First-principles data

Ti6GeSi2 [P-62m], (10-10) surface, 17.8 Å slab by DFT-r2SCAN => average DOS within approximately ±0.2 eV of the Fermi level 0.765 states/eV per atom
Mg4Co [C2/c], (001) surface, 3.9 Å film by DFT (LDA) => average DOS within approximately ±0.2 eV of the Fermi level 0.801 states/eV per atom, spin polarization near the Fermi level -27.83 %, largest single-site spin moment (m_max) 0.894 μ_B